Simulation summary

According to r2SCAN, the (001) surface of praseodymium osmium boride (PrOs4B4) (P42/n) (top layer Os2B2, then Pr) has an outer atoms move out from slab middle (B) of -0.17 Å and an outer atoms move out from slab middle (Os) of -0.19 Å.